First-principles data

crystal & symmetry & system & theory & remark & result \\
\hline
V5Si & Cmmm & - & DFT-PBEsol & - & electronic DOS in a window of about ±0.2 eV centered on the Fermi energy 0.960 states/eV per atom \\
CuInPd & P21/m, no. 11 & - & hybrid DFT (HSE06) & - & electronic DOS in a window of about ±0.2 eV centered on the Fermi energy 0.203 states/eV per atom \\
Mn2AlPb & I4mm, no. 107 & - & DFT (r2SCAN) & - & electronic DOS in a window of about ±0.2 eV centered on the Fermi energy 0.721 states/eV per atom; average Fermi velocity 1.956 10⁵ m/s \\
VNi5 & C2/m, no. 12 & uniaxial strain ∥ [001]: +1.5% & DFT (LDA) & - & electronic DOS in a window of about ±0.2 eV centered on the Fermi energy 1.028 states/eV per atom \\
WNb2 & P-1 & on the lattice of WMo2 & TM & - & electronic DOS in a window of about ±0.2 eV centered on the Fermi energy 0.838 states/eV per atom \\
MgMnNi4Au2N2 & I4/mmm, no. 139 & -3% (100) biaxial strain & DFT-PBEsol & not the ground state & electronic DOS in a window of about ±0.2 eV centered on the Fermi energy 0.472 states/eV per atom; spin polarisation near the Fermi level 2.28 %; maximum site-projected spin moment 2.665 μB; strain energy 20.45 meV/atom; average in-plane stress (tensile positive) -10.10 GPa \\
NiAgIn4 & P4/mmm, no. 123 & - & rev-vdW-DF2 & - & electronic DOS in a window of about ±0.2 eV centered on the Fermi energy 0.395 states/eV per atom \\
PrPt5 & P6/mmm, no. 191 & - & DFT-PBEsol & - & electronic DOS in a window of about ±0.2 eV centered on the Fermi energy 2.017 states/eV per atom; spin polarisation near the Fermi level 69.41 %; maximum site-projected spin moment 1.854 μB \\
LiPtGa & P63/mmc, no. 194 & - & DFT (r2SCAN) & - & electronic DOS in a window of about ±0.2 eV centered on the Fermi energy 0.297 states/eV per atom \\
PdNi3Si4 & Amm2, no. 38 & +1% (100) biaxial strain & optPBE-vdW & - & electronic DOS in a window of about ±0.2 eV centered on the Fermi energy 0.310 states/eV per atom; strain energy 1.641 meV/atom; average in-plane stress (tensile positive) 1.812 GPa \\
Ni2AuZn3 & P4/mmm & - & WC & - & electronic DOS in a window of about ±0.2 eV centered on the Fermi energy 0.413 states/eV per atom \\
Pt3In & Cmmm & - & DFT-PBEsol & - & electronic DOS in a window of about ±0.2 eV centered on the Fermi energy 0.558 states/eV per atom; average Fermi velocity 4.200 10⁵ m/s; direction-averaged ωp 4.785 eV; product of resistivity and electron mean free path, averaged over directions 13.02 10⁻¹⁶ Ω m² \\
TiPtZnIn & F-43m, no. 216 & constrained to the TiNiZnIn lattice & hybrid DFT (HSE06) & - & electronic DOS in a window of about ±0.2 eV centered on the Fermi energy 0.359 states/eV per atom; average Fermi velocity 5.079 10⁵ m/s \\
Ag3Al5 & Amm2, no. 38 & - & BEEF-vdW & - & electronic DOS in a window of about ±0.2 eV centered on the Fermi energy 0.338 states/eV per atom \\
MgCoGe & P4/nmm & +1.5% biaxial strain in the (001) plane & HISS & - & electronic DOS in a window of about ±0.2 eV centered on the Fermi energy 0.282 states/eV per atom; strain energy 4.265 meV/atom; average in-plane stress (tensile positive) 3.042 GPa \\
CaLaIrCu & Amm2, no. 38 & - & AM05 & - & electronic DOS in a window of about ±0.2 eV centered on the Fermi energy 0.570 states/eV per atom; average Fermi velocity 3.999 10⁵ m/s \\
4H-Au & P63/mmc & - & hybrid DFT (HSE06) & - & electronic DOS in a window of about ±0.2 eV centered on the Fermi energy 0.237 states/eV per atom; average Fermi velocity 14.79 10⁵ m/s \\
Zr5Ru3 & P4/mmm, no. 123 & - & r²SCAN-L & - & electronic DOS in a window of about ±0.2 eV centered on the Fermi energy 0.697 states/eV per atom \\
Pt2Zn2Ga & P-3m1 & - & r²SCAN+SOC & - & electronic DOS in a window of about ±0.2 eV centered on the Fermi energy 0.401 states/eV per atom \\
D019 Ti3Sn & - & - & vdW-DF3-opt1 & - & electronic DOS in a window of about ±0.2 eV centered on the Fermi energy 1.089 states/eV per atom \\
Mg2AgZn2Hg & C2/m, no. 12 & +2.25% (001) biaxial strain & HISS & - & electronic DOS in a window of about ±0.2 eV centered on the Fermi energy 0.229 states/eV per atom; average in-plane stress (tensile positive) 3.181 GPa \\
Ba2Co2Zn & R-3m, no. 166 & - & DFT (LDA) & - & electronic DOS in a window of about ±0.2 eV centered on the Fermi energy 1.191 states/eV per atom; spin polarisation near the Fermi level -35.08 %; maximum site-projected spin moment 1.103 μB \\
Cr3SnGe2 & P6/mmm, no. 191 & - & PBEsol+SOC & - & electronic DOS in a window of about ±0.2 eV centered on the Fermi energy 0.922 states/eV per atom \\
NbCu3 & Pm-3m & - & DFT (r2SCAN) & - & electronic DOS in a window of about ±0.2 eV centered on the Fermi energy 1.646 states/eV per atom; average Fermi velocity 2.124 10⁵ m/s \\